Simulation summary

a-Fe62Mo10W8B20 (at.%) was studied in r2SCAN (remark: a learned potential made the glass), where its density equals 8.987 g/cm³, its mean coordination equals 12.2, its mean bond length equals 2.532 Å and its formation energy equals 0.102 eV/atom.

Within r2SCAN+rVV10, glassy Si0.69Y0.17La0.14O0.828N0.678 (remark: a learned potential made the glass) is found to have a density of 3.912 g/cm³, a Young's modulus of 122 GPa, a mean coordination of the cations of 4.80, a mean bond length of 2.018 Å and a formation energy of -2.36 eV/atom.

glassy Si0.69La0.24Ca0.07O1.272N0.359 was studied in r2SCAN (remark: a learned potential made the glass), where its static dielectric constant equals 10.1.

Within r2SCAN with HSE06's shift, amorphous Sb42As11Se47 (remark: a learned potential made the glass) is found to have a refractive index at 1550 nm of 3.703.

amorphous Si62Al38 oxynitride with 15% N was studied in r2SCAN+rVV10 (remark: a learned potential made the glass), where its density equals 2.668 g/cm³, its Young's modulus equals 113 GPa, its mean coordination of the cations equals 4.13, its mean bond length equals 1.715 Å and its formation energy equals -2.69 eV/atom.

amorphous Zr50Nb29Bi21 oxide was studied in r2SCAN+rVV10 (remark: a learned potential made the glass), where its density equals 6.026 g/cm³, its Young's modulus equals 98.2 GPa, its mean coordination of the cations equals 6.17, its mean bond length equals 2.133 Å and its formation energy equals -3.01 eV/atom.

glassy (In2O3)0.538(ZnO)0.246(SiO2)0.215 was studied in r2SCAN (remark: a learned potential made the glass), where its static dielectric constant equals 13.9.

glassy (La2O3)0.6(ZrO2)0.4 was studied in r2SCAN+rVV10 (remark: a learned potential made the glass), where its density equals 6.012 g/cm³, its Young's modulus equals 87.5 GPa, its mean coordination of the cations equals 6.42, its mean bond length equals 2.385 Å and its formation energy equals -3.69 eV/atom.

Within r2SCAN with HSE06's shift, amorphous Si72N28 at 2.273 g/cm³ (remark: a learned potential made the glass; this method failed a lab check: refractive index) is found to have a refractive index at 633 nm of 3.485.

glassy (HfO2)0.58(SiO2)0.42 was studied in r2SCAN+rVV10 (remark: a learned potential made the glass), where its density equals 6.282 g/cm³, its Young's modulus equals 110 GPa, its mean coordination of the cations equals 5.21, its mean bond length equals 1.943 Å and its formation energy equals -3.36 eV/atom.

amorphous Zn67W20Ge8Mg5 oxide was studied in r2SCAN with HSE06's shift (remark: a learned potential made the glass), where its refractive index at 633 nm equals 1.933.

glassy (SiO2)0.795(La2O3)0.205 was studied in r2SCAN with HSE06's shift (remark: a learned potential made the glass), where its refractive index at 633 nm equals 1.701.

Within r2SCAN+rVV10, glassy (SiO2)0.642(B2O3)0.185(CaO)0.123(La2O3)0.049 (remark: a learned potential made the glass) is found to have a density of 2.671 g/cm³, a Young's modulus of 54.3 GPa, a mean coordination of the cations of 4.14, a mean bond length of 1.799 Å and a formation energy of -2.96 eV/atom.

glassy Ge8Si14Te42Se36 (at.%) was studied in r2SCAN+rVV10 (remark: a learned potential made the glass), where its density equals 4.508 g/cm³, its Young's modulus equals 14.9 GPa, its mean coordination equals 2.47, its mean bond length equals 2.488 Å and its formation energy equals -0.132 eV/atom.

glassy (Ta2O5)0.642(Bi2O3)0.245(PbO)0.113 was studied in r2SCAN+rVV10 (remark: a learned potential made the glass), where its density equals 8.145 g/cm³, its Young's modulus equals 77.0 GPa, its mean coordination of the cations equals 5.90, its mean bond length equals 2.112 Å and its formation energy equals -2.64 eV/atom.

glassy Ge49Te27Se24 (at.%) was studied in r2SCAN with HSE06's shift (remark: a learned potential made the glass; this method failed a lab check: Tauc gap, between like materials), where its calculated Tauc gap equals 0.459 eV.

Within r2SCAN with HSE06's shift, amorphous Ge41Se59 (remark: a learned potential made the glass) is found to have a refractive index at 1550 nm of 2.873.

amorphous Ge47S36Te17 was studied in r2SCAN with HSE06's shift (remark: a learned potential made the glass; this method failed a lab check: Tauc gap, between like materials), where its calculated Tauc gap equals 0.841 eV.

glassy Ge11Sb11Te39Se39 (at.%) was studied in r2SCAN with HSE06's shift (remark: a learned potential made the glass), where its refractive index at 1550 nm equals 3.717.

Within r2SCAN with HSE06's shift, amorphous Si54Y40B6 oxynitride with 35% N (remark: a learned potential made the glass) is found to have a calculated Tauc gap of 4.52 eV and a refractive index at 633 nm of 1.891.

glassy (SiO2)0.75(Al2O3)0.136(CaO)0.114 was studied in r2SCAN (remark: a learned potential made the glass), where its static dielectric constant equals 5.51.

Within r2SCAN with HSE06's shift, glassy (SiO2)0.726(K2O)0.191(B2O3)0.083 (remark: a learned potential made the glass) is found to have a calculated Tauc gap of 6.44 eV and a refractive index at 633 nm of 1.475.

amorphous Ge10Se60Te30 was studied in r2SCAN (remark: a learned potential made the glass), where its static dielectric constant equals 17.1.

Within r2SCAN with HSE06's shift, glassy C49Si43H8 (density 2.507 g/cm³) (remark: a learned potential made the glass; this method failed a lab check: refractive index) is found to have a refractive index at 633 nm of 2.694.